First-principles data

N1 Ti1 (Fm-3m), Li diffusion by exchange with a vacancy, on Ti's site, paired with a vacancy of Ti | RPBE on r2SCAN geometries (remark: not checked against measurements; activation energies built on it missed their lab check) | activation energy for migration in three dimensions 3.04 eV | maximum saddle-point energy of the dopant-moving jumps, with the lowest dopant–vacancy pair as zero 1.56 eV
perovskite polymorph of SrTiO3, (001) film at +2% biaxial strain, space group Ima2, pseudocubic axes a ≤ b, single domain at 0 K and fixed strain | LDA (remark: the same calculation in r2SCAN+rVV10 missed its lab check; the cell is polar, so this may be a frozen ferroelectric's response; omits the quantum motion that keeps real SrTiO3 non-polar) | cross-plane relative permittivity ε_r from the D–E chord between ±1 MV/cm 86.1 | P(1 MV/cm) − P(0) along the film normal 7.53 μC/cm² | capacitive energy density at 1 MV/cm (E ⊥ film plane) 3.66 J/cm³
V_O in a-In-Ga-O (In:Ga = 1:5), 180-atom sample no. 6, Fermi level at the conduction band minimum, against ½O2 | HSE06 (relaxed in HSE06) (remark: a learned potential made the glass; not checked against measurements; corrected for the glass's own relaxation) | sum of the lowest formation energy and the long-range migration barrier, charge +2 4.74 eV
gas-phase reaction BH2(NHMe) → BH + MeNH2 | r2SCAN-D4//PBE0-D3(BJ) (remark: not checked against measurements; the saddle lies below the separated products; the program warned about an electronic state) | Δ‡H at 298 K (one step) 437.8 kJ/mol
a-In–Ga–Zn–O with cation ratio In:Ga:Zn = 1:3:6, O atom (bonded to 2 Ga and 2 Zn; 2.80 Å from the defect) at an O vacancy holding two H (charge 0; as two H on metals; the missing O was bonded to 1 Ga and 3 Zn; nearest metals Ga at 1.9 Å, Zn at 2.0 Å, Zn at 2.0 Å, Zn at 2.3 Å and Ga at 3.4 Å) | LAK on r2SCAN geometries (remark: such values missed their lab check; a learned potential made the glass; the sign means little, as η is near 1) | ¹⁷O C_Q -2.62 MHz
bare RuAl(110) surface, C atom (in C4H11NSi; bonded to 3 H and C; C-C 1.52 Å) of reacted SiH3(NEt2) (split into C4H11NSi (on Al and Ru) and 2 × H (on Ru)), coverage 1.00 per nm² | PBEsol ΔSCF on r2SCAN+rVV10 geometries (remark: its lab check passed, but had no case like this; other products may be lower; the hole is probably overscreened in this small cell; a charge-transfer final state, so the main line may lie higher) | binding energy of the C 1s photoemission line (zero at the Fermi level, calibrated using one measured line) 285.27 eV
Al2 Cu1 (I4/mcm), C–C interstitial–interstitial complex, θ phase structure, 96-site supercell, 3.21 Å apart, sharing 2 host neighbours, each C beside 5 Al | r²SCAN (remark: not checked against measurements) | E_b (positive if bound) 0.517 eV
gas-phase dissociative ionization e⁻ + RuCp(allyl)(CO) → Ru(allyl)(CO) + Cp⁺ + 2 e⁻ | ωB97M-V//ωB97X-D3(BJ) (remark: not checked against measurements) | minimum energy thermochemically required for the reaction at 0 K 12.60 eV